DFT results

Rb2OsO2F4 in I4/mmm by HSE06 → calculated direct gap Eg^dir 3.11 eV
orthorhombic Al2Mo3O12 by HSE06 → optical dielectric constant 2.89, frequency of the lowest Γ-point optical mode 39 cm⁻¹, max. Gamma-point phonon frequency (incl. LO/TO splitting) 1068 cm⁻¹